Calculated properties

RuMo2Se4 (P-1, triclinic) by r2SCAN+rVV10 => V/N 21.2 Å³ per atom